First-principles data

Crystal; Symmetry; Case; Functional; Remark; Result
B5N3As2; R3m; -; SCAN; doubtful: it includes the strain energy of another functional's geometry; formation energy -0.14 eV per atom
AlGa3P3Sb; Amm2; -; r2SCAN meta-GGA; -; "shear modulus (Hill average) 47.51 GPa; Young's modulus (Hill average) 117.7 GPa; Poisson's ratio (Hill average) 0.239; Vickers hardness (empirical estimate) 7.173 GPa; longitudinal speed of sound in a polycrystal 5.755 km/s"
NbTi4N5; I4/m; (001) biaxial strain, ε = +1.5%; PET-OMat-S (machine-learned potential); -; "energy relative to the unstrained cell 7.898 meV/atom; mean in-plane stress, positive in tension 8.202 GPa"
MgCaCl4; P4/mmm; -; DFT (PBEsol); without LO-TO splitting; highest zone-center phonon 250 cm⁻¹